Computed values

Calculations on orthorhombic potassium niobium oxide KNb₃O₈ [#63] with r2SCAN yield a theoretical density of 4.08 g/cm³, a decomposition energy (negative if stable) of 4 meV per atom and a cohesive energy of 6.42 eV/atom.